Computed values

formula  symmetry  method  enthalpy of formation [eV atom⁻¹]
ThBi  Pm-3m  LDA  -0.6
CaCo2O4  P2/m  r2SCAN  -1.9
MgSbSe2I  C2/m  r2SCAN+rVV10  -0.8
O11Pb2Rb2Si4  #2  r2SCAN  -2.5